First-principles data

orthorhombic Y2S2Se (space group #71) was studied in rev-vdW-DF2 (remark: doubtful), where its m_h* (harmonic average over directions) equals 0.662 m₀. The (101) surface of Pt5Zn4Ga (space group P4/mmm) (8.4 Å film) was studied in GGA-PBEsol, where its DOS within ~0.2 eV of E_F equals 0.286 states/eV per atom. orthorhombic Mn2PtNi9 (space group #65) was studied in PBEsol+DMFT, where its largest screened d-shell local moment in the paramagnetic phase equals 3.566 μB and its maximum instantaneous local moment of a d shell equals 3.721 μB. Substitutional germanium (Ge_V) in body-centered cubic V (1 of 32 replaced) was studied in GGA-PBEsol, where its DOS within ~0.4 eV of E_F equals 1.487 states/eV per atom. The neutral germanium self-interstitial (Ge_i) in trigonal V10Ge7 (space group #162) (supercell of 34 atoms, under vanadium-rich conditions) was studied in PET-OMat-S (machine-learned potential), where its energy of formation equals 1.61 eV. Within DFT-LDA, a neutral indium-on-selenium antisite defect (InSe) (site 3 of 4) in trigonal InGa3Te2Se2 (space group #156) (supercell of 48 atoms) (remark: doubtful: the moment doesn't fit the electron count, so bands are partly filled on this k-mesh) is found to have a total spin magnetic moment of the cell of 0.722 μB and a maximum site-projected spin moment of 0.194 μB. Within HSE, a neutral ruthenium-on-iridium antisite defect (RuIr) in triclinic Ru3Ir2Cu2Al3 (space group #2) (supercell of 30 atoms) is found to have a DOS within ~0.4 eV of E_F of 0.634 states/eV per atom. tetragonal Sr2CuO2ClI (100) (space group #107) (5.9 Å slab) was studied in HISS, where its work function equals 4.72 eV. monoclinic Ti3WO8 (space group #3) was studied in vdW-DF-cx, where its DOS within ~0.4 eV of E_F equals 0.592 states/eV per atom, its spin polarisation of the electronic states near the Fermi level equals 21.69 % and its maximum site-projected spin moment equals 0.599 μB. Within HSE, rhombohedral Mg4Pd5Bi4 (space group #160) is found to have a formation energy of -0.63 eV per atom. Within r²SCAN, tetragonal MoCo8 (110) (space group #139) (15.8 Å slab) (remark: doubtful) is found to have a work function of 4.28 eV. orthorhombic InGaAsSb (space group #17) was studied in HSE, where its computed direct band gap equals 0.167 eV. Within HSE, monoclinic BaCaSr2Cd4 (space group #6) is found to have a DOS within ~0.4 eV of E_F of 0.719 states/eV per atom and an enthalpy of mixing ΔH_mix from the R3m end members BaSrCd2 and CaSrCd2 of 3.233 meV per atom. rhombohedral CuInO3 (11-20) (space group #160) (8.5 Å slab) was studied in GGA-PBEsol (remark: doubtful: the cells may differ in a second way, such as a distortion that only some of them made, so their differences needn't come from the stated change), where its γ_surf equals 0.93 J/m2. A neutral O interstitial in FePd8 (space group I4/mmm) (27-atom cell) was studied in r²SCAN, where its DOS within ~0.4 eV of E_F equals 0.870 states/eV per atom, its spin polarisation of the electronic states near the Fermi level equals -29.64 % and its maximum site-projected spin moment equals 3.533 μB. Within DFT-LDA, hexagonal Fe6Ga2B (space group #189) is found to have a formation energy of -0.21 eV per atom. Ru2CoNi2Al5 (space group P4/mmm) was studied in optPBE-vdW, where its DOS within ~0.4 eV of E_F equals 0.483 states/eV per atom, its spin polarisation of the electronic states near the Fermi level equals 3.82 % and its maximum site-projected spin moment equals 0.460 μB. Within HSE, the (001) surface of PtCu (space group I41/amd) (20.9 Å film) is found to have a DOS within ~0.2 eV of E_F of 0.536 states/eV per atom. Within HSE, a neutral Pb-on-Ba antisite in Ba2PbRuO6 (space group I4/m) (30-atom cell) is found to have a total spin magnetic moment of the cell of 10.02 μB and a maximum site-projected spin moment of 1.973 μB. ZrSn2S4Se2 (space group C2/m) was studied in r²SCAN+rVV10, where its m_h* (harmonic average over directions) equals 0.489 m₀. Within r²SCAN, Sc8MgZn3Ga4 (space group Pm-3m) is found to have a DOS within ~0.4 eV of E_F of 0.601 states/eV per atom and an enthalpy of mixing ΔH_mix from the Fm-3m end members Sc2ZnGa and Sc2MgGa of -0.389 meV per atom. Within GGA-PBEsol, tetragonal Sc2PdSi2 (space group #127) is found to have a formation energy of -1.00 eV per atom. Al4In2N5As (space group P1) was studied in WC (remark: doubtful: it includes the strain energy of another functional's geometry), where its enthalpy of mixing ΔH_mix from the P31m end members In6N5As and Al6N5As equals 21.27 meV per atom. Within vdW-DF3-opt2, a freestanding sheet of monoclinic TaMo2S6 (space group #8) (2 ML) is found to have a work function of 6.08 eV.